DFT results

## hexagonal diamond Si (P63/mmc)
LDA results
incompressibility: 94 GPa
lab value: Si (cubic diamond, Fd-3m): bulk modulus 98 GPa (298 K)

## AlMg$_{5}$Li$_{6}$ (P3m1)
PET-MAD-S 1.6 (machine-learned potential) results
incompressibility: 29 GPa

## CdGeNSb (P3m1)
PBEsol results
incompressibility: 62 GPa

## Bi$_{2}$SnSe$_{4}$ (Cccm)
GFN1-xTB (tight binding) results
incompressibility: 80 GPa

## hexagonal CdTe, input geometry: Cmc2_1, No. 36
PBEsol results
incompressibility: 42 GPa
lab value: CdTe (zincblende, F-43m): bulk modulus 42.5 GPa (ultrasonic)

## NiFe$_{4}$ (Fmmm)
EAM (force field) results
incompressibility: 181 GPa
lab value: Fe0.8Ni0.2 (alloy, ε (hcp), P63/mmc): bulk modulus 171.8 GPa (high-pressure phase, extrapolated to zero pressure, diamond-anvil XRD)

## GaIn$_{2}$Sb$_{3}$ (C222$_{1}$)
MACE-MPA-0 (machine-learned potential) results
incompressibility: 43 GPa

## MoHfN$_{2}$ (P$\bar{6}$m2)
PBE results
incompressibility: 289 GPa

## Hg$_{7}$S$_{2}$Se$_{5}$ (R3m)
Stillinger-Weber (force field) results
incompressibility: 56 GPa

## Zn$_{3}$AuNi$_{3}$Pt (P$\bar{4}$m2)
PET-OMat-S (machine-learned potential) results
incompressibility: 156 GPa

## CuAgS (Cmcm)
MACE-MPA-0+D3(BJ) (machine-learned potential) results
incompressibility: 39 GPa

## AlBNAs (Pmm2)
PET-OMat-S (machine-learned potential) results
incompressibility: 118 GPa

## Bi2SSeTe (R3m)
PET-OMAD-S+D3(BJ) (machine-learned potential) results
incompressibility: 47 GPa

## Al$_{2}$InScN$_{4}$ (Pm)
PET-MAD-S 1.6 (machine-learned potential) results
incompressibility: 169 GPa

## simple cubic Bi
PBE+D4 results
incompressibility: 52 GPa
lab value: Bi (R-3m): bulk modulus 33 GPa (298 K)

## zinc-blende AlN
LDA results
incompressibility: 203 GPa
lab value: AlN (wurtzite, P63mc): bulk modulus 210 GPa (300 K, adiabatic, derived from single-crystal stiffnesses)

## rock-salt MgS (Fm$\bar{3}$m)
LDA results
incompressibility: 80 GPa
lab value: bulk modulus 78.9 GPa

## AlRbO$_{2}$ (Fd$\bar{3}$m), at the lattice parameters of CsAlO$_{2}$
PET-OMat-S (machine-learned potential) results
incompressibility: 78 GPa

## In$_{4}$P$_{3}$As (Amm2)
PBEsol results
incompressibility: 64 GPa

## SmYAu2Bi4 (P4mm)
MACE-MPA-0 (machine-learned potential) results
incompressibility: 55 GPa

## AlIn$_{2}$Sb$_{3}$ (P3m1)
PET-OMAD-S+D3(BJ) (machine-learned potential) results
incompressibility: 48 GPa

## RbCsCl$_{2}$ (R$\bar{3}$m)
PET-MAD-S 1.6 (machine-learned potential) results
incompressibility: 15 GPa

## Zr$_{2}$CaSrO$_{6}$ (Fm$\bar{3}$m)
MACE-MPA-0 (machine-learned potential) results
incompressibility: 159 GPa

## wurtzite InP (P6$_{3}$mc)
Vashishta (force field) results
incompressibility: 68 GPa
lab value: InP (zincblende, F-43m): bulk modulus 71.1 GPa (single crystal, 300 K, from measured elastic constants, ultrasonic wave velocities)

## Y$_{4}$As$_{2}$Se$_{3}$ (P$\bar{6}$m2)
PBEsol results
incompressibility: 61 GPa

## GeSi$_{4}$C$_{5}$ (I$\bar{4}$)
PET-OMat-S (machine-learned potential) results
incompressibility: 197 GPa

## Cu$_{5}$W (R$\bar{3}$c)
MACE-MPA-0 (machine-learned potential) results
incompressibility: 183 GPa

## S (Pm-3m)
PBEsol results
incompressibility: 98 GPa
lab value: S (orthorhombic, Fddd): bulk modulus 7.7 GPa

## AlGaIn2O6 (P-6m2, hexagonal)
MACE-MPA-0+D3(BJ) (machine-learned potential) results
incompressibility: 176 GPa

## fluorite-type CoSi$_{2}$ (Fm$\bar{3}$m)
r²SCAN results
incompressibility: 199 GPa
lab value: CoSi2 (Fm-3m): bulk modulus 158 GPa (298 K, 660 Å film on Si(100), from fitted C11 and C12, Brillouin scattering)

## alpha-Ti (P63/mmc)
MEAM (force field) results
incompressibility: 110 GPa
lab value: bulk modulus 105.1 GPa (isothermal)

## AsSbSTe$_{2}$ (R3m)
PET-OMat-S+D3(BJ) (machine-learned potential) results
incompressibility: 40 GPa